Calculated properties

Q: What does HSE06 on r2SCAN geometries give for an In atom (neighbours O at 2.10, 2.17, 2.19, 2.21, 2.25 and 2.34 Å; nearest metal Ga at 2.97 Å; 4.35 Å from the defect) at an O vacancy (charge +1; the missing O was bonded to 1 Ga and 2 Zn; nearest metals Ga at 1.7 Å, Zn at 2.1 Å, Zn at 2.4 Å, Ga at 3.2 Å and Ga at 3.4 Å) in amorphous InGaZnO4 (remark: not checked against measurements; a learned potential made the glass; it may ionize in a larger cell; this method's Ga and In couplings were 30 to 70% too small in two measured radicals; the isotropic part lacks core polarization; this form is never the stable one in HSE06)?
A: The ¹¹⁵In hyperfine tensor average (A_xx + A_yy + A_zz)/3 is 55.9 MHz, the smallest-magnitude principal value of the ¹¹⁵In hyperfine tensor is 55.2 MHz, the intermediate-magnitude principal value of the ¹¹⁵In hyperfine tensor is 55.4 MHz and the largest-magnitude principal value of the ¹¹⁵In hyperfine tensor is 57.0 MHz.